First-principles data

AlH(CH3)2Cl* → Al(CH3)2Cl* + H* on Al/Cu-terminated θ-CuAl2(101) was studied in harmonic transition-state theory on rev-vdW-DF2 (remark: this method missed its lab check on barriers; no saddle was found on the path), where its log10 of the backward rate constant in s⁻¹ (300 °C, per site at unit coverages) equals 9.0.